Simulation summary

We ran RPBE on Ta at the Σ3 (111)[1-10] symmetric tilt grain boundary in bcc W (1.44 solute atoms per nm²) (remark: the same calculation in r2SCAN missed its lab check) and found that its segregation energy at the most favorable segregation site, referenced to the lowest-energy bulk W site (negative means segregation is favorable) is -0.19 eV.